Calculated properties

substitutional zinc on an zirconium site in a-ZrB2, mean value over the sites sampled / RPBE on r2SCAN geometries (remark: not checked against measurements; a learned potential made the glass; some hops differ from the host atom's; sites were chosen for an easy hop of the host's atom) / binding energy to a neighboring Zr vacancy (positive = attractive) 0.30 eV
Nb on Zr's site in amorphous Ru50Zr50, mean over sites / RPBE on r2SCAN geometries (remark: not checked against measurements; a learned potential made the glass; only 1 site gave a value; sites were chosen for an easy hop of the host's atom) / binding energy to a neighboring Zr vacancy (positive = attractive) -0.11 eV / ΔE‡ for the hop into a neighboring Zr vacancy 0.53 eV